First-principles data

Calculations on a Ga atom (bonded to 4 O at 1.80 to 1.90 Å) (the lower in coupling of 2 such) in a-InGaZnO4 (low density, 5.24 g/cc) (pristine structure from quench run 5) with r2SCAN (remark: such values missed their lab check; a learned potential made the glass) yield a ⁷¹Ga C_Q of -13.5 MHz and a quadrupolar asymmetry parameter ηQ of 0.68.